Calculated properties

[r²SCAN] InCo₃N (Pm3̄m, cubic), moments aligned ferromagnetically: N(E) within ~0.4 eV of EF = 0.407 states/eV per atom, spin polarization near the Fermi level = -52.76 %, maximum spin magnetic moment on a single atom = 1.107 μ_B
[DFT-LDA] Ga₃B₃N₅Sb (P3m1, trigonal) (remark: doubtful): N(E) within ~0.4 eV of EF = 0.249 states/eV per atom